{"compound": "gaseous S(NEtMe)2", "system": "name: bis(ethylmethylamido)sulfur", "method": "PBE0-D3(BJ)//ωB97X-D3(BJ)", "remark": "not checked against measurements; the ion is at best metastable", "adiabatic electron affinity (the anion is in loosely held pieces) [eV]": -0.39, "anion vertical detachment energy (the anion is in loosely held pieces) [eV]": 1.89}
{"compound": "a-In–Ga–Zn–O with cation ratio In:Ga:Zn = 3:1:2", "system": "Zn atom (bonded to 4 O; 2.99 Å from the defect) at an O vacancy holding one H (charge +1; as H on metal; the missing O was bonded to 3 In and 1 Ga; nearest metals Ga at 1.9 Å, In at 2.2 Å, In at 2.3 Å, In at 2.7 Å and Zn at 3.0 Å)", "method": "r2SCAN meta-GGA", "remark": "not checked against measurements; a learned potential made the glass; without the cell's charged background, about 0.2 eV higher per unit of positive charge; with the core hole its sign may differ", "initial-state Zn 1s binding-energy shift (relative to its element's mean in the defect-free film) [eV]": 0.28, "initial-state Zn 1s binding-energy shift (relative to the same atom without the defect) [eV]": 0.14}
{"compound": "monoclinic Al7GaN8", "space_group": "Cm, #8", "system": "platinum interstitial defect (Pt_i), alloy with an ordered atomic arrangement", "method": "DD-RSH-CAM", "remark": "a lower state may be missing; not converged with the cell's size; spin-orbit coupling matters here, and is left out; less sure for a partly filled d or f shell; a charge may not be stable; this method missed its lab check", "transition level above valence band (0/-1) [eV]": 5.28, "transition level below conduction band (0/-1) [eV]": 0.71}
{"compound": "monoclinic hafnium oxide", "system": "lanthanum–copper defect pair (La_Hf–Cu_i), total magnetization (μB): 0 for q = 0, 1 for q = -1, metastable minimum for q = 0", "method": "HSE06 hybrid DFT", "remark": "one charge is never the lowest (negative U)", "transition level above valence band (0/-1) [eV]": 5.17, "transition level below conduction band (0/-1) [eV]": 0.55}
{"compound": "reconstructed clean β-Si3N4(0001)", "system": "one impact of a neutral 5 eV H atom, incidence angle 0° from the normal, aimed 0.1 Å from the highest Si, line passing an Si (0.6 Å below the top) at 0.10 Å and an N (at the top) at 1.66 Å, 0 K, depths below the host's topmost atom, negative if above", "method": "r²SCAN molecular dynamics", "remark": "one trajectory, not a mean", "depth of the projectile (at 0.3 fs) [Å]": -2.46, "depth of the projectile (at 2.3 fs) [Å]": -1.83, "depth of the projectile (at 4.3 fs) [Å]": -1.20, "depth of the projectile (at 6.4 fs) [Å]": -0.58, "depth of the projectile (at 7.6 fs) [Å]": -0.40, "depth of the projectile (at 10.1 fs) [Å]": -0.88}
{"compound": "a-InSnZnO_x (In:Sn:Zn = 4:1:1)", "method": "r2SCAN meta-GGA", "remark": "a learned potential made the glass; this method missed its lab check", "density [g/cm³]": 6.72}
{"compound": "SiHCl2 on EtCp-covered Ni/Si-terminated NiSi(111) (1.9 EtCp per nm²)", "system": "supercell area of 1.54 nm²", "method": "rev-vdW-DF2", "net Bader charge on the adsorbate [e]": -0.35, "work function change on adsorption [eV]": 0.29, "highest harmonic wavenumber of the adsorbate [cm-1]": 2132}
{"compound": "ordinary C-O bond near the interface of SiO2 with 4H-SiC(1-100)", "system": "0.4 Å into the amorphous SiO2 from interface 1, total charge 0, reaction: C-O + HF → C-F + H-O", "method": "RPBE", "remark": "one path at one site in one model; may include a change elsewhere in the stack; not checked against measurements", "energy of the initial state relative to the neutral site alone and HF in the gas [eV]": 0.50, "energy of the transition state relative to the neutral site alone and HF in the gas [eV]": 2.26, "energy of the final state relative to the neutral site alone and HF in the gas [eV]": 1.52}
{"compound": "amorphous In-Ga-Zn oxide (In:Ga:Zn = 4:1:1)", "system": "O atom (neighbours Ga at 1.80 Å (which has 4 O), In at 2.08 Å (5 O), In at 2.11 Å (6 O)), defect-free, quenched sample 5, 1 eV broadening, energy scale calibrated to ZnO's measured peak", "method": "r²SCAN with a full core hole", "remark": "such values missed their lab check; a learned potential made the glass", "onset of the O K-edge absorption (where the cross-section reaches 0.25 Mb) [eV]": 532.13, "centroid of the O K-edge absorption (over 528 to 548 eV) [eV]": 538.40, "peak energy of the O K-edge absorption (1st of 2 peaks) [eV]": 534.1, "peak energy of the O K-edge absorption (2nd of 2 peaks) [eV]": 539.2}
{"compound": "orthorhombic RhSi (rhodium silicide)", "space_group": "Pnma, #62", "system": "interstitial tin (Sn_i) diffusion, lattice constants ordered as b < a < c", "method": "RPBE on r²SCAN geometries", "remark": "not checked against measurements", "migration barrier (along [010]) [eV]": 2.20, "migration barrier (within the (100) plane) [eV]": 2.32, "migration barrier (in all three dimensions) [eV]": 2.36, "solution energy at the highest saddle (against bulk Sn) [eV]": 5.43}
{"compound": "hexafluorobutadiene adsorbed on GaN(0001), with OH on three in four of the top Ga atoms and H2O on the rest", "system": "molecular adsorption, coverage 0.95 nm⁻²", "method": "r²SCAN+rVV10", "remark": "the slab has an unscreened polarization field; the surface is metastable, as it has a lower form; at best metastable, as a reacted form is lower in r2SCAN+rVV10", "net Bader charge on the adsorbate [e]": -0.03, "vacuum level shift on adsorption [eV]": 0.05}
{"compound": "zinc-blende ZnSe", "space_group": "F-43m", "system": "Li on Zn's site next to a vacancy of Se, in its lowest form at each charge", "method": "HSE06 hybrid DFT", "remark": "not checked against measurements", "transition level above valence band (+1/-1) [eV]": 1.84, "pressure coefficient of the transition level's height above the valence band (+1/-1) [meV/GPa]": -112, "pressure coefficient of the transition level's depth below the conduction band (+1/-1) [meV/GPa]": 184}
{"compound": "cubic Mo3Si (trimolybdenum silicide)", "space_group": "Pm-3n, #223", "system": "vacancy-assisted hafnium migration, Mo-site substitutional–vacancy pair, vacancy also on the Mo site", "method": "RPBE on r²SCAN geometries", "remark": "the same calculation in r2SCAN missed its lab check", "activation energy of diffusion at a fixed vacancy concentration [eV]": 2.86}
{"compound": "orthorhombic ZnMgO2", "space_group": "Pmc2_1, #26", "system": "yttrium dopant on a magnesium site (Y_Mg), alloy with an ordered atomic arrangement", "method": "DD-RSH-CAM", "distance from the Y atom to its nearest neighbour, O (charge +1) [Å]": 2.11, "displacement of the Y atom from the lattice site (charge +1) [Å]": 0.09}
{"compound": "a-GaZnO (Ga:Zn = 5:1)", "system": "Zn atom (bonded to 4 O at 1.89 to 2.08 Å), non-defective cell, melt-quench realization 8", "method": "HSE06 on r²SCAN geometries", "remark": "such values missed their lab check; a learned potential made the glass", "quadrupole coupling C_Q of ⁶⁷Zn [MHz]": -27.7}
{"compound": "Si–Ge bond cleavage in Si(GeH3)3-GeH3 (a cluster model of SiGe) by NH2O⁻ in aqueous solution", "system": "1 M etchant, 3 more waters treated explicitly, associative channel", "method": "LC-ωPBE-D3(BJ)/SMD//B3LYP-D4", "remark": "this method missed its lab check; ωB97M-V's barriers for Ge and SiGe are far above those from measured etch rates", "Gibbs energy barrier at 25 °C (largest rise from the reactants or any minimum reached first) [kJ/mol]": 88.1, "log10 of the Eyring rate per bond in s⁻¹ (25 °C, 1 mol/L of etchant)": -2.6}
{"compound": "Rh (fcc) sigma-9 (221)[1-10] symmetric tilt boundary containing Mg", "system": "solute coverage of one atom per 0.87 nm²", "method": "r2SCAN meta-GGA", "remark": "not checked against measurements; the host has moments that may be an artifact", "free-surface segregation energy from a substitutional site in bulk Rh (negative if bound) (solute at its most stable site on either fracture surface) [eV]": -0.98}
{"compound": "Si–N bond cleavage in Si(NH2)2(OH)-NH2 (a silicon nitride cluster model) by HF2⁻ with NH4⁺ in aqueous solution", "system": "3 additional explicit water molecules, 1 M preassociated etchant, associative pathway", "method": "ωB97M-V/SMD//B3LYP-D4", "remark": "this method missed its lab check; ωB97M-V's Si-N barriers are far below those from measured etch rates", "Gibbs energy barrier at 25 °C (largest rise from the reactants or any minimum reached first, even off the path) [kJ/mol]": 24.1, "log10 of the Eyring rate per bond in s⁻¹ (25 °C, 1 mol/L of preassociated etchant)": 8.6}
{"compound": "alpha-quartz SiO2", "space_group": "P3221", "system": "B on Si's site next to interstitial Li, charge -1, spin 1/2, about C1 symmetry, nucleus: Li with 3 O at 1.86 to 2.09 Å, 1 B at 2.42 Å and 1 Si at 2.60 Å, part of the defect, 2.6 Å from the atom with the most spin", "method": "r²SCAN on HSE06 geometries", "remark": "this charge is never the stable one", "isotropic ⁷Li hyperfine coupling a [MHz]": 36.8, "axial ⁷Li hyperfine coupling b (A∥ = a + 2b) [MHz]": 4.11, "quadrupole coupling eQVzz/h of ⁷Li [MHz]": 0.16, "net spin on the atom (in its Voronoi cell) [electrons]": 0.182}
{"compound": "the reaction MoO2(acac)2* → MoO2(acac)* + acac* on Mo(321) precovered with 16.2 B per nm²", "system": "1.67 nm² cell, acac: acetylacetonate", "method": "rev-vdW-DF2", "remark": "the barrier may be too high, as the path starts above the reactants' lowest state", "Mo-O distance in the transition state (breaking bond) [Å]": 2.32, "magnitude of the transition state's imaginary frequency (rigid slab) [cm-1]": 93, "net Bader charge on the adsorbate in the transition state [e]": -1.67, "zero-point correction to the forward barrier [eV]": -0.02}
{"compound": "hydroxylated α-Al2O3(0001), with 15.3 bridging OH per nm²", "system": "band of the C-C stretch of CH3 bonded to C (mixed with the C-C stretch of CH2 bonded to C and Si; one mode per cell) at the reacting site after the step O-H* + Si(nPr)Cl3 → O-Si(nPr)Cl2* + HCl, 1.4 nm² cell", "method": "r²SCAN+rVV10", "remark": "not checked against measurements; the product may have lower forms", "infrared intensity (per cell, field normal to the surface) [km/mol]": 0.5}
{"compound": "MoCo2B4", "space_group": "Immm", "method": "LAK", "remark": "not checked against measurements", "ballistic conductance per area (across the (111) plane) [×10¹⁵ S/m²]": 0.573, "ballistic conductance per area (mean over all planes) [×10¹⁵ S/m²]": 0.511}
{"compound": "diffusion of the pair of substitutional Zn and a vacancy on Si sites in bulk tetragonal MoSi2", "method": "DFT (PBEsol)", "remark": "the same calculation in r2SCAN missed its lab check", "migration barrier [eV]": 0.60}
{"compound": "a-In–Ga–Zn–O with cation ratio In:Ga:Zn = 1:3:6", "system": "O atom (bonded to 1 In and 3 Zn; 3.42 Å from the defect) at an O vacancy with one H 2.4 Å away (charge -1; as H on metal; the missing O was bonded to 2 In, 1 Ga and 1 Zn; the metals nearest to the vacant site are In at 1.7 Å, Ga at 1.9 Å, Zn at 2.3 Å, In at 2.6 Å and Zn at 3.4 Å)", "method": "HSE06 on r²SCAN geometries", "remark": "such values missed their lab check; a learned potential made the glass; it may ionize in a larger cell; metals trap two of the electrons, and in HSE06 such forms are almost never as stable as charge +1", "quadrupole coupling C_Q of ¹⁷O [MHz]": -2.29}